Computed values

## thallium iodide in Fm-3m, no. 225
LDA results
theoretical band gap: 1.43 eV
experiment: TlI (Cmcm): band gap 2.8 eV

## Fe₄GeSi₃ in R3, no. 146
PET-OMat-S (machine-learned potential) results
shear modulus (Hill average): 122.9 GPa
Young's modulus (Hill average): 305.0 GPa
elastic constant C11: 362.6 GPa
elastic constant C12: 113.7 GPa
elastic constant C13: 108.0 GPa
elastic constant C33: 379.9 GPa

## Si₃CO₈ in C2, no. 5
r²SCAN results
remark: doubtful: it includes the strain energy of another functional's geometry
formation energy: -2.39 eV/atom

## Ti₃Ta₃Al₂C₄ in P-3m1, no. 164
PET-MAD-S 1.6 (machine-learned potential) results
shear modulus (Hill average): 124.2 GPa
Young's modulus (Hill average): 296.2 GPa
elastic constant C11: 315.4 GPa
elastic constant C12: 78.27 GPa
elastic constant C13: 92.49 GPa
elastic constant C33: 286.8 GPa